Calculations on missing O atom with N added, near the boundary of amorphous Al2O3 on amorphous InGaZnO4 (1.2 Å from interface 1 on the amorphous Al2O3 side) with HISS (remark: one site in one model; includes a wider rearrangement of the stack; an unsure charge correction; the same calculation in HSE06 missed its lab check) yield a +4/+2 CTL referenced to the VBM of amorphous InGaZnO4 of 1.66 eV.
With hybrid DFT (HSE06), we obtain for O_i point defect near the interface of a-SiO2 on a-InGaZnO4 (amorphous SiO2 layer, 1.6 Å away from interface 2, bonded to 2 oxygen when the charge is +2 and to 2 silicon when it is -2) (remark: one site in one model; the defect moves or rebonds away from this site; not converged with the cell's size; this method missed its lab check) a 0/-2 CTL referenced to the VBM of amorphous InGaZnO4 of 2.18 eV, a trap depth below the conduction band of amorphous InGaZnO4, 0/-2 transition of 0.44 eV, a 0/-2 CTL referenced to the VBM of amorphous SiO2 of 3.23 eV and a trap depth below the conduction band of amorphous SiO2, 0/-2 transition of 4.24 eV.